Computed values

HgNdPO (R-3m) was studied in MACE-MPA-0 (machine-learned potential), where its Hill-averaged shear modulus GH equals 24.92 GPa, its Hill-averaged Young's modulus equals 67.61 GPa, its elastic stiffness constant C11 equals 124.5 GPa, its elastic stiffness constant C12 equals 59.23 GPa, its elastic stiffness constant C13 equals 57.89 GPa and its elastic stiffness constant C33 equals 109.7 GPa.
Within SG4, Ga2In5Sb7 (R3m) is found to have a Hill-averaged shear modulus GH of 20.58 GPa, a Hill-averaged Young's modulus of 53.53 GPa, an elastic stiffness constant C11 of 75.14 GPa, an elastic stiffness constant C12 of 31.71 GPa, an elastic stiffness constant C13 of 27.18 GPa and an elastic stiffness constant C33 of 80.66 GPa.
Ru3Ir3W2 (P-3m1) (at the lattice parameters of Nb2Ir3Ru3) was studied in MACE-MPA-0 (machine-learned potential), where its Hill-averaged shear modulus GH equals 179.4 GPa, its Hill-averaged Young's modulus equals 455.3 GPa, its elastic stiffness constant C11 equals 601.5 GPa, its elastic stiffness constant C12 equals 196.1 GPa, its elastic stiffness constant C13 equals 193.1 GPa and its elastic stiffness constant C33 equals 583.1 GPa.
TiScSrBaO6 (F-43m) was studied in SevenNet-0 (machine-learned potential), where its Hill-averaged shear modulus GH equals 69.26 GPa, its Hill-averaged Young's modulus equals 179.4 GPa, its elastic stiffness constant C11 equals 251.9 GPa, its elastic stiffness constant C12 equals 93.22 GPa, its elastic stiffness constant C44 equals 63.26 GPa and its Voigt-Reuss-Hill Poisson ratio ν_VRH equals 0.295.
Sr4PbO5 (C2/m) was studied in PET-MAD-S 1.6 (machine-learned potential), where its Hill-averaged shear modulus GH equals 55.00 GPa, its Hill-averaged Young's modulus equals 137.7 GPa, its Voigt-Reuss-Hill Poisson ratio ν_VRH equals 0.252, its isotropic aggregate VP equals 5.198 km s⁻¹, its aggregate shear-wave velocity VS equals 2.994 km s⁻¹ and its θD from elastic constants equals 383.0 K.
ordered In0.8Ga0.2Sb0.4As0.6 (Cm) was studied in PET-OMAD-S (machine-learned potential), where its Hill-averaged shear modulus GH equals 23.64 GPa, its Hill-averaged Young's modulus equals 61.09 GPa, its Voigt-Reuss-Hill Poisson ratio ν_VRH equals 0.292, its estimated Vickers hardness (empirical correlation) equals 3.570 GPa, its isotropic aggregate VP equals 3.784 km s⁻¹ and its aggregate shear-wave velocity VS equals 2.051 km s⁻¹.
Within PET-OMAD-S (machine-learned potential), Al2Ga5As3Sb4 (R3m) is found to have a Hill-averaged shear modulus GH of 29.71 GPa, a Hill-averaged Young's modulus of 75.31 GPa, an elastic stiffness constant C11 of 97.35 GPa, an elastic stiffness constant C12 of 33.00 GPa, an elastic stiffness constant C13 of 29.31 GPa and an elastic stiffness constant C33 of 107.8 GPa.
Within GGA-PBEsol, RhCuRb2F6 (Fm-3m) is found to have a Hill-averaged shear modulus GH of 23.95 GPa, a Hill-averaged Young's modulus of 65.00 GPa, an elastic stiffness constant C11 of 103.6 GPa, an elastic stiffness constant C12 of 61.88 GPa and an elastic stiffness constant C44 of 26.26 GPa.
Within PET-OMat-S (machine-learned potential), Pt2Nb3Hf3 (Pmm2) (at the lattice parameters of Ta3Nb3Pt2) is found to have a Hill-averaged shear modulus GH of 80.28 GPa, a Hill-averaged Young's modulus of 213.7 GPa, a Voigt-Reuss-Hill Poisson ratio ν_VRH of 0.331, an isotropic aggregate VP of 4.719 km s⁻¹, an aggregate shear-wave velocity VS of 2.372 km s⁻¹ and a θD from elastic constants of 304.9 K.
Li2Ca2STeF2 (P4mm) was studied in LDA, where its Hill-averaged shear modulus GH equals 35.02 GPa, its Hill-averaged Young's modulus equals 87.48 GPa, its elastic stiffness constant C11 equals 124.7 GPa, its elastic stiffness constant C12 equals 21.06 GPa and its elastic stiffness constant C13 equals 37.47 GPa.
Na2SiMoN4 (I-4) was studied in PET-OMat-S (machine-learned potential), where its Hill-averaged shear modulus GH equals 49.49 GPa, its Hill-averaged Young's modulus equals 123.4 GPa, its elastic stiffness constant C11 equals 149.5 GPa, its elastic stiffness constant C12 equals 30.49 GPa, its elastic stiffness constant C13 equals 62.44 GPa and its elastic stiffness constant C33 equals 120.7 GPa.
Within EAM (force field), Cu5Ag4Co3 (P3m1) is found to have a Hill-averaged shear modulus GH of 35.21 GPa, a Hill-averaged Young's modulus of 96.59 GPa, an elastic stiffness constant C11 of 169.6 GPa, an elastic stiffness constant C12 of 110.0 GPa, an elastic stiffness constant C13 of 88.91 GPa and an elastic stiffness constant C33 of 214.6 GPa.
Sn4CuLiZrHf (Pmm2) was studied in MACE-MPA-0 (machine-learned potential), where its Hill-averaged shear modulus GH equals 46.44 GPa, its Hill-averaged Young's modulus equals 119.3 GPa, its Voigt-Reuss-Hill Poisson ratio ν_VRH equals 0.284, its isotropic aggregate VP equals 4.303 km s⁻¹, its aggregate shear-wave velocity VS equals 2.363 km s⁻¹ and its θD from elastic constants equals 287.3 K.
CrTlCs2F6 (Fm-3m) was studied in LDA+U, where its Hill-averaged shear modulus GH equals 18.18 GPa, its Hill-averaged Young's modulus equals 48.83 GPa, its elastic stiffness constant C11 equals 99.68 GPa, its elastic stiffness constant C12 equals 28.03 GPa, its elastic stiffness constant C44 equals 11.11 GPa and its maximum local spin moment equals 2.541 μB.
SnGa3Ni2Sc6 (I4mm) was studied in MACE-MPA-0 (machine-learned potential), where its Hill-averaged shear modulus GH equals 27.85 GPa, its Hill-averaged Young's modulus equals 74.88 GPa, its elastic stiffness constant C11 equals 129.2 GPa, its elastic stiffness constant C12 equals 43.98 GPa, its elastic stiffness constant C13 equals 73.97 GPa and its elastic stiffness constant C33 equals 84.07 GPa.
ordered FeCoSi0.25Ge0.75 (Cc) was studied in PET-OMat-S (machine-learned potential), where its Hill-averaged shear modulus GH equals 56.85 GPa, its Hill-averaged Young's modulus equals 152.0 GPa, its highest Gamma-point phonon wavenumber of the calculated cell equals 360.5 cm⁻¹, its relative energy E_rel (reference: Pm ordering) equals -1.338 meV/atom, its Voigt-Reuss-Hill Poisson ratio ν_VRH equals 0.337 and its isotropic aggregate VP equals 5.258 km s⁻¹.